Simulation summary

bare W(110) surface, reaction Hf(NMe2)4 → C8H23HfN4* + H* (by C-H scission; Hf(NMe2)4 = tetrakis(dimethylamido)hafnium) at a full inhibitor layer of butanethiol (bound by BuSH → C4H9* + S* + ½ H2; 2.7 per nm²), less one molecule per cell,, A = 1.48 nm², P = 10 Pa | transition-state theory on rev-vdW-DF2//r²SCAN+rVV10 (remark: not checked against measurements; an unconfirmed saddle; with estimated vibrations) | Arrhenius activation energy of the reaction from the adsorbed state at 250 °C: 0.49 eV | log10 of the rate constant from the adsorbed state in s⁻¹ at 250 °C: 8.4 | log10(k$_{rev}$/s⁻¹) at 250 °C: 6.9 | lg of the reactive collision probability at the surface at 250 °C: -5.3
an isolated pair of neutral S and Mn atoms, lowest electronic state found, spin-unrestricted | scalar-relativistic r²SCAN | net unpaired electron count at an internuclear distance of 1.1 Å: 5 | net unpaired electron count at an internuclear distance of 1.2 Å: 5 | net unpaired electron count at an internuclear distance of 1.3 Å: 5 | net unpaired electron count at an internuclear distance of 1.4 Å: 5 | net unpaired electron count at an internuclear distance of 1.5 Å: 5 | net unpaired electron count at an internuclear distance of 1.6 Å: 5
FeRu$_2$(CO)$_{12}$ in the solid state, molecular crystal, space group Aea2, 4 formula units per primitive cell | PBE0-D4//rev-vdW-DF2 (remark: the same calculation in rev-vdW-DF2 missed its lab check on differences between like compounds) | static-lattice sublimation energy: 102.0 kJ mol⁻¹ | sublimation enthalpy at 298 K from the static energy with a −2RT correction: 97.0 kJ mol⁻¹ | D4 vdW part of the vibrationless sublimation energy: 120.2 kJ mol⁻¹
zinc-blende aluminum phosphide, Ni dopant on an Al site (Ni$_{Al}$) | r²SCAN | shortest Ni–P separation, defect charge 0: 2.29 angstrom | Ni displacement from the ideal lattice site, charge state 0: 0.03 angstrom | shortest Ni–P separation, defect charge -1: 2.27 angstrom | Ni displacement from the ideal lattice site, charge state -1: 0.12 angstrom
amorphous SiBCN with 8% H (modelled as Si28B24N54C8H10), reaction B-N + H2 → B-H + H-N of one molecule with one B-N bond, at one 1.55 Å bond picked for a low transition state, with the attacked B bonded to 3 N, and the leaving N to 2 B and 1 Si at angles of 105° and 118° to the bond | rev-vdW-DF2 on r²SCAN+rVV10 geometries (remark: not checked against measurements; the glass is a bond-switching model; this glass's gap and easiest reactions may be those of defects) | initial-state energy (molecule next to the bond) referenced to the free gas and the bare glass: -0.19 eV
amorphous InGaZnO_x (In/Ga/Zn molar ratio 4/1/1), O atom (bonded to 2 In, 1 Ga and 1 Zn; 2.66 Å from the defect) at an O vacancy (charge 0; the missing O was bonded to 2 In, 1 Ga and 1 Zn; nearest metals Ga at 1.3 Å, In at 2.0 Å, In at 2.4 Å, Zn at 2.5 Å and In at 3.5 Å) | LAK on r²SCAN geometries (remark: such values missed their lab check; a learned potential made the glass) | ¹⁷O quadrupolar coupling constant C_Q: -4.29 MHz
Hg$_2$Rh [P4/mmm, No. 123], after r2SCAN structural relaxation | PBEsol + Boltzmann transport with a constant mean free path (remark: the same calculation in r2SCAN missed its lab check) | Hall carrier density at 295 K from the absolute value of the average Hall coefficient: 4.18 ×10²² cm⁻³ | Hall mobility μ$_H$ at 295 K per nanometer of mean free path: 0.977 cm² V⁻¹ s⁻¹
solution-phase reaction H$_3$PO$_4$ + Si(OH)$_3$(OP(O)(OH)$_2$) = P(O)(OH)$_2$(OP(O)(OH)$_2$) + Si(OH)$_4$ (forward direction, solvent: water), in pure water, 1 M undissociated molecules, continuum solvation only | LC-ωPBE-D3(BJ)/SMD//B3LYP-D4 (remark: checked against only a few measurements) | Gibbs free energy of reaction at 25 °C: 20.3 kJ mol⁻¹
EtOH adsorbed on Ir(111), with a quarter layer of O in fcc hollows (2×2), not dissociated, surface concentration 0.98E14 cm-2 | rev-vdW-DF2 | shortest adsorbate–surface O–Ir distance: 2.24 angstrom
alpha-silicon nitride, Al interstitial defect (Al$_{i}$) | DD-RSH-CAM (remark: a lower state may be missing; the guest may have taken a host atom's site; this method missed its lab check) | (+1/+2) double donor level above the valence band: 2.95 eV | (+1/+2) double donor level below the conduction band: 4.30 eV | (0/+1) donor level above the valence band: 4.03 eV | (0/+1) donor level below the conduction band: 3.22 eV | (−1/0) acceptor level above the valence band: 4.68 eV | (−1/0) acceptor level below the conduction band: 2.57 eV
gas-phase dissociative electron attachment e⁻ + c-C4H2F4 → C4H2F3 (SMILES F[C]1C=CC1(F)F) + F⁻, parent molecule: 3,3,4,4-tetrafluorocyclobutene | ωB97M-V//ωB97X-D3(BJ) (remark: not checked against measurements) | E$_{th}$ (thermochemical, 0 K): 1.58 eV
wurtzite GaN with 16.7% Sc on the cation sublattice, (0001) film, -1% biaxial strain, Ga$_{40}$Sc$_8$N$_{48}$ SQS cell, homogeneous polarization switching via the h-BN-like structure | HSE06 on r²SCAN+rVV10 geometries | computed band gap (at the transition state): 3.39 eV
H interstitial in amorphous In-Ga-Zn-O (In:Ga:Zn = 4:2:3), avg. over sites | HSE06 (relaxed in HSE06) + transition-state theory with r²SCAN prefactors (remark: a learned potential made the glass; not checked against measurements; only 10 of 24 sites gave a value; a larger cell would probably lower r2SCAN's barrier at most sites) | base-10 logarithm of the transition-state-theory rate (per second) for metal-bound H to hydroxyl conversion over the lowest barrier, q = -1, 100 °C: -1.3 | base-10 logarithm of the transition-state-theory rate (per second) for metal-bound H to hydroxyl conversion over the lowest barrier, q = -1, 250 °C: 2.8 | base-10 logarithm of the transition-state-theory rate (per second) for metal-bound H to hydroxyl conversion over the lowest barrier, q = -1, 400 °C: 5.2
Be$_2$Hf [P6/mmm, No. 191] | LAK (remark: not checked against measurements; the lattice has imaginary phonons at 295 K in one or more functionals) | S$_F$, summed over both spins: 34.4 Å⁻² | average Fermi velocity: 6.20 ×10⁵ m/s | DOS at E$_F$: 0.458 states/(eV atom)
non-polar orthorhombic (Pbcn) Hf0.5Zr0.5O2 with Sn on 6.25% of the cation sites and uncompensated vacancies on 3.12% of the O sites, stress-free, one quasi-random Hf15Zr15Sn2O62 cell | HSE06 on r²SCAN+rVV10 geometries (remark: not checked against measurements) | E − E_Pca2_1: 58.6 meV per formula unit
O segregated to the (21$\bar{3}$1) twin boundary in hexagonal close-packed Ru, interstitially segregated, 3.21 solute atoms per square nanometre | PBEsol + Landauer transport (remark: the same calculation in r2SCAN missed its lab check on pure metals' clean boundaries; may not be converged) | change in specific resistance relative to the clean grain boundary: 0.197 fΩ m² | area-normalized resistance: 0.964 fΩ m² | electron reflection coefficient R (mean): 59.2 % | Landauer conductance per unit area: 0.6146 ×10¹⁵ S/m²
aqueous conversion of [In(C4H3O4)(OH)(H2O)4]⁺ (octahedral, singlet, ligand bound by 1 carboxyl O, protonated at carboxyl O) to [In(C4H3O4)(OH)(H2O)5]⁺ (pentagonal bipyramidal, singlet, ligand bound by 1 carboxyl O, protonated at carboxyl O), balanced by liquid water; ligand, in any protonation state: maleate | ωB97M-V/SMD//B3LYP-D4 with no outer waters (remark: not checked against measurements) | standard Gibbs energy difference (products − reactants) at 25 °C: 14.0 kJ mol⁻¹
pristine TiN(100), inhibitor layer of butylsilane (bound by SiH3(nBu) → SiC4H11* + ½ H2), supercell area of 1.78 nm² | rev-vdW-DF2//r²SCAN+rVV10 (remark: r2SCAN+rVV10 missed its lab check on layers' densities and losses) | coverage-dependent reaction energy per added molecule (0 to 0.6 molecules per nm²): -0.56 eV | coverage-dependent reaction energy per added molecule (0.6 to 1.1 molecules per nm²): -0.70 eV | coverage-dependent reaction energy per added molecule (1.1 to 1.7 molecules per nm²): -0.78 eV | coverage-dependent reaction energy per added molecule (1.7 to 2.2 molecules per nm²): -0.70 eV
a-SiO$_2$ (4.1 OH/nm²), reaction O-[C3H9Si]* + Mo(NMe2)4 → O-Mo(NMe2)3* + [C3H9Si]NMe2 (Mo(NMe2)4 = tetrakis(dimethylamido)molybdenum) at a full inhibitor layer of (dimethylamino)trimethylsilane (bound by SiMe3(NMe2) + H* → SiC3H9* + C2H7N; 2.8 per nm²), less one molecule per cell,, A = 1.45 nm², P = 10 Pa | transition-state theory on rev-vdW-DF2//r²SCAN+rVV10 (remark: not checked against measurements; from a constrained structure, not a true saddle; one patch of a glass that a learned potential made; the separated products may be too high; the slab has a lower form; with estimated vibrations) | log10 of the net rate per site in s⁻¹ at 150 °C, ignoring competing reactions: -28.9 | log10 of the net rate per site in s⁻¹ at 250 °C, ignoring competing reactions: -24.3 | log10 of the net rate per site in s⁻¹ at 350 °C, ignoring competing reactions: -21.2
Hf$_{0.5}$Zr$_{0.5}$O$_2$:Lu (Pca2₁, 12.5% cation-site substitution, 3.12% of O sites vacant for charge balance), σ = 0, Hf$_{14}$Zr$_{14}$Lu$_4$O$_{62}$ SQS (one configuration), monodomain, direction 1 = longest axis, direction 3 = +P defined from the fluorite structure | r²SCAN+rVV10 (remark: not checked against measurements) | e31 piezoelectric coefficient: 0.12 C m⁻² | e32 piezoelectric coefficient: -1.11 C m⁻² | e15 piezoelectric coefficient: 0.22 C m⁻² | e24 piezoelectric coefficient: 0.76 C m⁻²
gas-phase reaction Ru(C2H5)Cp(CO)2 + Si(O)(OSiH3)3 → Ru(CH3CH)Cp(CO)2 + Si(OH)(OSiH3)3, second reactant: a molecular model of a non-bridging oxygen, which is an Si-O radical; surface modeled: silica | r²SCAN-D4//ωB97X-D3(BJ) (remark: not checked against measurements) | enthalpy of reaction at 298 K: -108.3 kJ mol⁻¹
PtO adsorbed on Pt(111) | detailed balance with unit sticking on rev-vdW-DF2 (remark: this method missed its lab check on binding energies) | log10 k$_{des}$ (s⁻¹) at 200 °C: -26.1 | log10 k$_{des}$ (s⁻¹) at 300 °C: -18.7 | log10 k$_{des}$ (s⁻¹) at 400 °C: -13.5
a free-standing (111) film of 2 cation layers cut from polar orthorhombic (Pca21) ZrO2, polar axis c, with 4 H2O taken up on each face per 46 Å² cell | PBEsol on r²SCAN+rVV10 geometries (remark: not checked against measurements; includes the effect of the field from its faces' net charge) | surface excess energy per unit area relative to the parent crystal and gaseous H$_2$O at 0 K, averaged over both sides: -0.358 J m-2 | relative energy ΔE taking the bulk m-phase (P21/c) and isolated H$_2$O at 0 K as zero: -203.3 meV per cation
bare Mo(110), reaction Ru(tmm)(CO)3 → C7H5O3Ru* + H* (by C-H scission; Ru(tmm)(CO)3 = tricarbonyl(trimethylenemethane)ruthenium) at a full inhibitor layer of acetic acid (bound by AcOH → C2H3O* + O* + ½ H2; 3.9 per nm²), 1.54 nm² cell | r²SCAN+rVV10 (remark: an unconfirmed saddle; the inhibitors move aside, over an unknown barrier) | reacting C···H separation at the transition state: 1.54 angstrom | reacting H···Mo separation at the transition state: 1.78 angstrom | reacting C···Mo separation at the transition state: 2.22 angstrom
alpha-Al2O3 [R-3c], As migration by the interstitial mechanism, path: the lowest for long-range travel, charge -1 | HSE06 (remark: not checked against measurements) | migration energy: 1.26 eV | ΔV$_m$ (> 0 if the migration barrier rises under compression): 6.5 Å^3 | strain derivative of the migration barrier for biaxial strain in the (001) plane (tensile positive): 19 meV/% | minimum strain derivative of the migration barrier over orientations, uniaxial stress along [100] (tensile strain positive): -12 meV/% | max. dE_m/dε over orientations (uniaxial stress ∥ [100], tensile ε > 0): 43 meV/%
hydroxylated anatase TiO$_2$(001) at a terminal OH coverage of 4.7 nm⁻², surface O atom (bonded to 2 Ti, and to Ti of the adsorbate; 1.0 Å below the adsorbate-free surface's top heavy atom) beside the adsorbed product of the step O-TiCl3* + H2O → O-TiCl2(OH)* + HCl (earlier: TiCl4 binds at O-H and loses Cl as HCl), adsorbed at a surface density of 0.78 × 10¹⁴ per cm² | r²SCAN on r²SCAN+rVV10 geometries (remark: the real surface's full reconstruction is left out; the product may have lower forms) | Q$_{Bader}$ of O (ground state): -1.14 e | final-state partial charge on O from Bader analysis, including the charge of the core hole: -0.74 e
low-density a-InGaZnO$_4$ (ρ = 5.24 g/cm³), Zn atom (neighbours O at 1.89, 1.90 and 1.99 Å; nearest metal In at 3.30 Å; 2.07 Å from the defect) at an O vacancy (charge +2; the missing O was bonded to 1 Ga and 2 Zn; nearest metals Zn at 2.1 Å, Zn at 3.1 Å, Zn at 3.3 Å, Zn at 3.4 Å and In at 3.4 Å) | r²SCAN (remark: such values missed their lab check; a learned potential made the glass; includes a lasting rearrangement of the glass) | ⁶⁷Zn quadrupolar coupling constant C_Q: 47.2 MHz | electric field gradient asymmetry parameter: 0.59
reaction Ni(acac)2* → Ni(CH3C(O)CHC(CH2)O)(acac)* + H* on Si-terminated NiSi2(111), acac: acetylacetonate | harmonic transition-state theory on rev-vdW-DF2 (remark: this method missed its lab check on barriers; a lower path, on which other bonds change too, may exist; the barrier may be too low, as DFT didn't follow the whole path) | log10 of the forward rate constant in s⁻¹ at 200 °C: -0.2 | log10 of the forward rate constant in s⁻¹ at 300 °C: 1.6 | log10 of the forward rate constant in s⁻¹ at 400 °C: 2.9 | log10 of the reverse rate constant in s⁻¹ at 300 °C, per site at unit coverages: -6.8 | log₁₀ of the surface reaction probability per collision from the gas phase at 300 °C: -1.3
zinc-blende SiGe [F-43m], vacancy of Si, an ordered alloy, charge +1, spin 1/2, about C3v symmetry, nucleus: Si with 4 Ge at 2.40 to 2.41 Å, 2.41 Å from the atom with the most spin, mean of 3 alike | r²SCAN on HSE06 geometries (remark: sensitive to the k-mesh) | Voronoi spin population of the atom: 0.040 electrons
yttrium- and scandium-doped Pca2_1 ZrO$_2$ with the two dopants on 3.12% and 3.12% of the cation sites respectively and 1.56% of the O sites vacant for charge compensation, σ = 0, Zr$_{30}$YScO$_{63}$ SQS (one configuration), monodomain, direction 1 = longest axis, direction 3 = +P defined from the fluorite structure | PBEsol (remark: not checked against measurements) | piezoelectric coefficient d$_{33}$: -2.3 pm/V | piezoelectric coefficient d$_{31}$: -1.7 pm/V | piezoelectric coefficient d$_{32}$: -2.8 pm/V | piezoelectric coefficient d$_{15}$: -2.6 pm/V | piezoelectric coefficient d$_{24}$: 10.1 pm/V | effective piezoelectric coefficient d33,f of a clamped film along c: -3.79 pm/V
amorphous indium-gallium oxide (2:1 In:Ga), O atom (bonded to 4 In; 3.05 Å from the defect) at interstitial H (charge -1; as a hydroxyl; nearest metals Ga at 2.4 Å, In at 2.7 Å, In at 2.8 Å, In at 2.8 Å and In at 3.2 Å) | r²SCAN (remark: not checked against measurements; a learned potential made the glass; it may ionize in a larger cell; metals trap two of the electrons, and in HSE06 such forms are almost never as stable as charge +1; without the cell's charged background, about 0.2 eV higher per unit of positive charge; with the core hole its sign may differ) | O 1s binding energy shift without final-state effects, relative to the O average in the defect-free film: -0.12 eV | ΔE$_B$(O 1s, initial state) with respect to the same site in the defect-free cell: 0.21 eV
silicon, F–vacancy complex (F$_{i}$–Va$_{Si}$), net magnetization 1 μB (q = 0), 2 μB (q = -1) | HISS (remark: the spin is unsure) | mass-weighted structural difference ΔQ = (Σ m$_i$ ΔR_i²)^½ between charge states 0 and -1: 3.99 amu^½ Å | largest shift in atomic position between the relaxed 0 and -1 charge states: 0.38 angstrom